Simulation summary

Crystal; System; Method; Remark; Reaction energy without zero-point or thermal corrections [eV]; Free energy of reaction, ΔG_r, at 200 °C and a partial pressure of 1 bar for each gas [eV]; Free energy of reaction, ΔG_r, at 300 °C and a partial pressure of 1 bar for each gas [eV]; Free energy of reaction, ΔG_r, at 400 °C and a partial pressure of 1 bar for each gas [eV]
reaction Ru(acac)2(CO)2(g) + 2 CH3CH2OH(g) → Ru(s) + 2 CH3CHO(g) + 9/2 C2H4(g) + 3 CO2(g); acac: acetylacetonate; r2SCAN+rVV10//rev-vdW-DF2; this method missed its lab check, putting depositions too far uphill; 4.60; -0.69; -1.68; -2.65
the reaction MoF5(g) + 5/4 N2H4(g) → Mo(s) + 5/4 N2(g) + 5 HF(g); -; optB88-vdW//rev-vdW-DF2; this method missed its lab check, putting depositions too far uphill; 0.61; -2.11; -2.62; -3.13